First-principles data

crystal, symmetry, case, functional, result
Ag2SiS3, "Cc, No. 9", external pressure of 8 GPa, PBEsol, wavenumber of the lowest-lying optical phonon at the Brillouin zone centre (negative if imaginary) 38.90 cm⁻¹; average electronic part of the relative permittivity 8.896; long-wavelength index of refraction (isotropic average) 2.983
perovskite GdScO3, -, uniaxial strain ε = -1% along [001], r2SCAN, wavenumber of the lowest-lying optical phonon at the Brillouin zone centre (negative if imaginary) 84.90 cm⁻¹
In2B4P3Sb3, "P3m1, No. 156", -, PBEsol, wavenumber of the lowest-lying optical phonon at the Brillouin zone centre (negative if imaginary) 37.81 cm⁻¹
ordered Hf0.5Ti0.5NbGe, "I4mm, No. 107", -, r2SCAN, wavenumber of the lowest-lying optical phonon at the Brillouin zone centre (negative if imaginary) 100.6 cm⁻¹
Nb8Cu, "I4/mmm, No. 139", -, r2SCAN, wavenumber of the lowest-lying optical phonon at the Brillouin zone centre (negative if imaginary) 112.0 cm⁻¹
Ta2NiIrPt2Zn2, "C222, No. 21", -1.6% equibiaxial strain in (001), PBEsol, wavenumber of the lowest-lying optical phonon at the Brillouin zone centre (negative if imaginary) 74.06 cm⁻¹
CuHg2AlSe4, "I-4, No. 82", -, LDA, wavenumber of the lowest-lying optical phonon at the Brillouin zone centre (negative if imaginary) 32.05 cm⁻¹
FrKF2, "R-3m, No. 166", -2.4% equibiaxial strain in (0001), r2SCAN, wavenumber of the lowest-lying optical phonon at the Brillouin zone centre (negative if imaginary) 67.25 cm⁻¹; average electronic part of the relative permittivity 2.301; long-wavelength index of refraction (isotropic average) 1.517; extraordinary minus ordinary refractive index -0.036
Mg2Al2S3Te2, "P-3m1, No. 164", -1.6% equibiaxial strain in (0001), HSE06+D3, wavenumber of the lowest-lying optical phonon at the Brillouin zone centre (negative if imaginary) 30.24 cm⁻¹
Nb9Fe2Ru, "C2/m, No. 12", -1% equibiaxial strain in (001), r2SCAN, wavenumber of the lowest-lying optical phonon at the Brillouin zone centre (negative if imaginary) 103.0 cm⁻¹
B2Al4P5As, "P3m1, No. 156", "+1.5% equibiaxial strain in (0001), other strain components zero", PBEsol, wavenumber of the lowest-lying optical phonon at the Brillouin zone centre (negative if imaginary) 57.54 cm⁻¹
TaNbPt2Pd8, C2/m, +3% uniaxial strain along [100], r2SCAN, wavenumber of the lowest-lying optical phonon at the Brillouin zone centre (negative if imaginary) 49.90 cm⁻¹